DFT results

| formula | space group | system | functional | mean atomic volume [Å³/atom] |
|---|---|---|---|---|
| S1 Se7 Sn3 Ti1 | P3m1 | under 4 GPa | HSE06+D3(BJ) | 21.6 |
| B12 Ti1 | Fm-3m | - | PET-OMat-S (machine-learned potential) | 7.6 |